DFT results

| compound | symmetry | theory | result | expt. |
|---|---|---|---|---|
| chalcopyrite-ordered In0.5Ga0.5As | - | r2SCANh | computed VBM–CBM gap 0.94 eV | In0.5Ga0.5As (alloy, F-43m): band gap = 0.81 eV |
| Cu2O2Sr | I41/amd, no. 141 | r2SCAN | splitting between the spin-up and spin-down conduction band minima 0.00 eV; vertical energy gap from the conduction band edge to the next band up 0.08 eV; minimum splitting between the top two valence bands near the VBM 0.00 eV; hole effective mass in the lightest direction 1.42 mₑ; highest hole effective mass in any crystal direction 5.54 mₑ; magnitude of the exchange splitting of the valence band edge 0.00 eV | - |